Calculations on a surface O atom (bonded to 3 Mg, and to Mo of the adsorbate; level with the adsorbate-free surface's top heavy atom) beside the adsorbed product of the step O-H* + MoO2Cl2 → O-MoO2Cl* + HCl on hydroxyl-covered MgO(111) bearing 13.1 bridge-bonded OH per nm² (coverage 1.09 per nm²) with r2SCAN+rVV10 (remark: the product may have lower forms) yield a minimum bond distance r_min(O–Mg) of 2.04 Å, a maximum bond distance r_max(O–Mg) of 2.12 Å and a surface–adsorbate O–Mo bond length of 1.85 Å.